Calculated properties

| Compound | Space group | Functional | Unscreened plasma frequency [eV] | Fermi velocity v$_F$ (rms) [×10⁵ m/s] | λ × ρ$_0$ [×10⁻¹⁶ Ω m²] | min. plasma freq. [eV] | Plasma frequency along the direction where it is highest [eV] | Product of resistivity and electron mean free path along the most favourable axis [×10⁻¹⁶ Ω m²] |
|---|---|---|---|---|---|---|---|---|
| NbCoSi | No. 62 | r2SCAN | 1.60 | 2.27 | 46.6 | 1.28 | 1.83 | 36.0 |
| CuAu$_2$GeTe$_4$ | No. 82 | r²SCAN+rVV10 | 3.16 | 4.95 | 26.1 | 3.11 | 3.19 | 25.3 |
| Ca$_2$Pd$_3$GaSi$_4$ | No. 115 | r2SCAN | 5.15 | 7.25 | 13.9 | 3.92 | 5.67 | 11.8 |
| ZnAl$_5$ | No. 8 | r2SCAN | 11.10 | 14.2 | 5.94 | 10.50 | 11.70 | 5.45 |
| Nb$_2$NiRh$_3$ | No. 65 | r2SCAN | 3.54 | 3.04 | 13.8 | 3.39 | 3.74 | 11.9 |
| SrPd$_2$Ag$_4$ | No. 139 | r2SCAN | 4.47 | 6.85 | 17.7 | 3.86 | 4.74 | 15.4 |
| Ba3Fe2TiO9 | P-3m1 | r²SCAN+U | 1.41 | 2.27 | 70.1 | 1.29 | 1.46 | 66.6 |
| MgAu$_4$Al$_3$ | No. 139 | r2SCAN | 7.85 | 12.4 | 10.3 | 7.42 | 8.06 | 9.75 |